We ran WC on wurtzite MgS (P6_3mc) (initialized in the wurtzite phase) and found that its calculated minimum direct energy gap is 3.300 eV.

We ran HSE on ordered Sn0.375Ge0.375Si0.25 (P3m1) (remark: doubtful: the step to a band edge, which was taken from another method's bands, may not hold here) and found that its calculated energy gap is 0.33 eV.

We ran DFT-LDA on Cu2BiBr (P-6m2) and found that its calculated energy gap is 0.00 eV.

When ordered Hf0.5Zr0.5O2 (Pmmn) is calculated with r²SCAN+D3(BJ)-ATM, the θD from the mean sound velocity is 434.0 K.

When Co4HfTaSi4 (Cmmm) is calculated with PET-OMat-S (machine-learned potential), the bulk elastic modulus is 194 GPa.

When NiAs-type MgTe (P6_3/mmc) is calculated with MS2, the Hill-averaged shear modulus GH is 23.12 GPa, the polycrystalline Young's modulus (Hill) is 60.37 GPa and the energy relative to wurtzite is 39.55 meV/atom.

When L10 NiFe (3 GPa) is calculated with GGA-PBEsol, the magnetic moment per atom is 1.55 Bohr magnetons per atom. When Fe0.5Ni0.5 (alloy, Fm-3m) at ambient pressure is measured, the saturation moment per atom is 1.56 μB (single crystal, 300 K, disordered, volume magnetization).

When HfNiSi4 (R-3m) is calculated with MACE-MPA-0 (machine-learned potential), the C44 is 77.29 GPa.

We ran DFT-LDA on Bi2FeAlO6 (R3) (remark: not the ground state) and found that its magnetic moment per atom is 0.50 Bohr magnetons per atom.

We ran rev-vdW-DF2 on beta-Hg2MoO4 (P21/c) (+1.6% uniaxial strain along [001]) and found that its V/N is 18.2 A^3/atom.

We ran GGA-PBEsol on KLaRu2O6 (P4/mmm) (-1% biaxial strain in the (100) plane) (remark: doubtful) and found that its largest atomic spin magnetic moment is 0.000 μ_B.

When tiemannite (HgSe) (under biaxial strain of +2.4% in the (111) plane) is calculated with MACE-MPA-0 (machine-learned potential), the lowest optical phonon frequency at Γ (imaginary shown as negative) is 92.79 1/cm.

When GdCoAgB2 (I-4m2) (16 GPa) is calculated with rSCAN, the magnetic moment per atom is 1.62 Bohr magnetons per atom.

When PbSi9 (I-4) is calculated with r²SCAN, the electron band mass is 0.26 m0.

When Sc2AlN3 (P-3m1) (P-3m1-type order, 17% pairs of dissimilar atoms) is calculated with GGA-PBEsol, the calculated density is 4.308 g/cm^3, the nearest-neighbor distance averaged over all atoms is 2.160 angstrom, the lattice constant a is 3.069 angstrom and the length of lattice vector c is 15.01 angstrom.

We ran GGA-PBEsol on Mg2Sb3AsO12 (Cmm2) (remark: without LO-TO splitting) and found that its highest optical phonon frequency at Γ is 776 1/cm.